Simulation summary

HfTi$_2$C$_3$ (space group P$\bar{3}$m1); GGA-PBEsol; bulk modulus B 257 GPa
rutile MgF2 (space group P42/mnm), +2% uniaxial strain along [001]; GGA-PBE; hole effective mass (harmonic mean over directions) 2.994 m_0
NiCu2Al (space group F-43m); MACE-MPA-0 (machine-learned potential); bulk modulus B 144 GPa
Be (space group P63/mmc), at 4.5 GPa; DFT-LDA; electronic density of states near the Fermi level (within about 0.2 eV) 0.049 states/eV per atom
CaAlSiH (space group P3m1), -1% biaxial strain in the (0001) plane; GGA-PBEsol; average volume per atom 16.6 Å3/atom
MoP (space group P-6m2), -0.75% uniaxial strain along [1-100]; PET-OMAD-S (machine-learned potential); energy relative to the unstrained structure 0.514 meV/atom; uniaxial tensile stress (negative in compression) -1.590 GPa
W$_2$CSi (space group P$\bar{6}$m2); PET-OMAD-S (machine-learned potential); lowest optical-branch frequency at the BZ center (negative for an imaginary mode) 149.2 cm⁻¹
low quartz (silicon dioxide); GGA-PBEsol; CBM effective mass 0.50 m_0 [experiment: SiO2 (amorphous): electron mass = 0.5 m_e (film, tunnelling effective mass, thermally grown thin oxide, Fowler-Nordheim tunnelling)]